When a slab model of the orthorhombic Pca21 Hf0.5Zr0.5O2 (001) surface (free-standing, 8 cation layers) (polar along c, Hf and Zr ordered in alternate layers, positive face carrying 1 extra OH⁻ and negative face 1 extra H⁺ per 26 Å²) is calculated with r2SCAN+rVV10 (remark: not checked against measurements), the mean bond length of oxygen with 2 cation neighbours on the positively polarised face is 2.00 Å, the average q_Bader of O bound to 2 cations (P+ face) is -1.29 e, the mean bond length of oxygen with 4 cation neighbours on the positively polarised face is 2.21 Å, the average q_Bader of O bound to 4 cations (P+ face) is -1.36 e, the mean distance from OH to its 2 neighboring cations at the surface with positive polarization charge is 2.24 Å and the mean q_Bader of OH bound to 2 cations (P+ surface) is -0.71 e. We ran r2SCAN+rVV10 on a vacuum-separated ZrO2 (110) slab containing 3 cation layers and constructed from the monoclinic structure (space group P21/c) (before adsorption) (remark: not checked against measurements) and found that its mean bond length of oxygen with 2 cation neighbours on the face of lower vacuum level E_vac is 2.03 Å, its average Bader charge QB of oxygen with 2 neighbouring cations at the face where the vacuum level is lower is -1.26 e, its mean bond length of oxygen with 3 cation neighbours on the face of lower vacuum level E_vac is 2.20 Å and its average Bader charge QB of oxygen with 3 neighbouring cations at the face where the vacuum level is lower is -1.35 e. We ran r2SCAN+rVV10 on a vacuum-separated HfO2 (100) slab containing 6 cation layers and constructed from the monoclinic structure (space group P21/c) (double-sided H2O adsorption, 1 per side per 27 Å² cell) (remark: not checked against measurements) and found that its average surface M–O_2c bond length is 1.97 Å, its average net atomic charge (Bader) of surface oxygen with 2 cation neighbors is -1.22 e, its average surface M–O_4c bond length is 2.21 Å, its average net atomic charge (Bader) of surface oxygen with 4 cation neighbors is -1.36 e, its avg. M–OH bond length (surface OH, bound to 1 cation) is 2.03 Å and its average Bader charge per surface OH with 1 cation neighbor is -0.66 e.